Simulation summary

| crystal | symmetry | method | remark | result | measured |
|---|---|---|---|---|---|
| Ca-Ag-Al compound Ca2AgAl3 | No. 166 | r²SCAN with the coupling to phonons | - | r2SCAN Sommerfeld coefficient 9.25 mJ/(mol K²) | - |
| scandium copper silicide ScCu2Si2 | No. 139 | r²SCAN, for the best-conducting or the mean polarisation | above a zero of ε1 at 0.96 eV that is too damped to count | lowest plasmon energy ħω_p (highest-conductivity or averaged polarization) 17.57 eV | - |
| Li-Pd-Al compound LiPdAl2 | No. 225 | PBEsol with the coupling to phonons | - | Sommerfeld coefficient 2.73 mJ/(mol K²) | - |
| K3SbTe3 | No. 198 | r²SCAN+rVV10 | - | theoretical density 3.78 g/cm^3; decomposition energy (negative if stable) -56 meV atom⁻¹; atomization energy per atom 2.80 eV per atom | - |
| CaPb2TeO6 | R-3 | r²SCAN+rVV10 | - | theoretical density 7.95 g/cm^3; decomposition energy (negative if stable) 5 meV atom⁻¹; atomization energy per atom 4.59 eV per atom | CaPb2TeO6 (monoclinic): density = 7.888 g/cm³ (X-ray density) |
| calcium gallium nitride CaGa2N2 | No. 194 | r²SCAN | - | calculated electronic band gap 1.79 eV | - |
| titanium nickel hydride TiNi3H4 | No. 221 | r²SCAN | - | theoretical density 6.89 g/cm^3; decomposition energy (negative if stable) 105 meV atom⁻¹; atomization energy per atom 3.63 eV per atom; N(EF) 0.23 per eV per atom | - |
| Hf5NiSb3 | P63/mcm | PBEsol, Reuss's bound at 300 K | - | BR (300 K, PBEsol) 128.8 GPa | - |
| Sr-Mg-In compound SrMg2In | No. 63 | r²SCAN, for the best-conducting or the mean polarisation | - | lowest plasmon energy ħω_p (highest-conductivity or averaged polarization) 10.50 eV | - |
| lithium zinc germanide Li2ZnGe3 | No. 156 | r²SCAN | - | ΔEf -0.22 eV per atom | - |
| BeCN2 | No. 119 | rev-vdW-DF2 | - | calculated electronic band gap 3.60 eV | - |
| VFeSb | F-43m | r²SCAN | - | mean atomic volume 16.8 Å3/atom | - |
| beryllium gallium oxide BeGa2O4 | No. 164 | r²SCAN | - | CBM effective mass 0.36 m_e | - |
| potassium mercury fluoride K2HgF2 | No. 139 | HSE06 | - | calculated direct band gap 3.06 eV | - |
| inverse spinel SnMg2O4 | No. 74 | r²SCAN | - | theoretical density 4.76 g/cm^3; decomposition energy (negative if stable) 10 meV atom⁻¹; atomization energy per atom 5.08 eV per atom | SnMg2O4 (spinel, Fd-3m): density = 4.864 g/cm³ (X-ray density) |
| NaMgP | P4/nmm | r²SCAN | - | theoretical density 2.04 g/cm^3; decomposition energy (negative if stable) -100 meV atom⁻¹; atomization energy per atom 2.82 eV per atom | - |